Cu [Fm-3m], adsorbed atomic Si on the (111) surface, unreconstructed, with the B step (close-packed, with a triangular microfacet), on the vicinal (332) surface with terraces 11.7 Å wide, one Si per 7.6 Å of step, with Si in the terrace's middle, bonded to 3 Cu of the terrace by PBEsol (remark: not checked against measurements) → energy relative to the most stable terrace site 0.04 eV
rhodium metal (Rh) [Fm-3m], atomic H_ads on the (111) face, H* on the step hcp site, H–Rh bonds: 1 to the step edge and 2 to the terrace, one adsorbate per 8.0 Å step length, non-reconstructed (332) vicinal slab, 12.3 Å terraces, close-packed B-step with a triangular microfacet by RPBE on rescaled PBEsol geometries (remark: not checked against measurements) → energy relative to the most stable terrace site 0.08 eV